Simulation summary

rhombohedral In₄NP₃ (R3m, No. 160), +3% equibiaxial strain in (0001), other strain components zero by HSEsol (remark: doubtful: the average over energy may be far from the value at the Fermi level itself, and can even change the other way) → average DOS within approximately ±0.2 eV of the Fermi level 0.033 states/eV per atom